EAM (force field) run on Ti in Fm-3m finished: incompressibility = 98 GPa [lab value: Ti (phase not stated): bulk modulus 109.5 GPa (80 K)]